Within HSE06 hybrid DFT, InPb2SbO6 (space group R3) is found to have a calculated min. direct gap of 3.90 eV.
Within HSE06 hybrid DFT, NaBaYWO6 (space group F-43m) is found to have a calculated min. direct gap of 4.00 eV, a calculated energy gap including spin-orbit interaction of 3.96 eV, a ρ_calc of 6.19 g/cm^3 and a ΔE vs. competing phases of 43 meV atom⁻¹.